According to HSE06, chlorine substituting for oxygen complexed with lithium substituting for gallium in monoclinic Ga2O3 (charge +1, spin 1, on the Ga site with 4 O at a mean 1.84 Å and the O site with 3 Ga at a mean 1.91 Å, about Cs symmetry, nucleus: Cl with 1 Li at 2.24 Å and 2 Ga at 2.35 Å, part of the defect, 3.01 Å from the atom with the most spin) has a ³⁵Cl quadrupole coupling constant of 15.7 MHz, a quadrupolar asymmetry parameter η_Q of 0.15, an atomic spin population (Voronoi partitioning) of 0.021 electrons, a s contribution to the site's PAW-sphere spin magnetisation of 0.001 electrons and a N_p↑ − N_p↓ in the atom's PAW sphere of 0.019 electrons.